First-principles data

Crystal & Space group & Case & Theory & Calculated band gap [eV] \\
\hline
Nb6GaGe & Pm-3 & - & hybrid DFT (HSE06) & 0.00 \\
Ag$_{3}$AsSe$_{4}$ & Pmn2$_{1}$ & (100) surface, 15.9 Å thick layer & hybrid DFT (HSE06) & 1.38 \\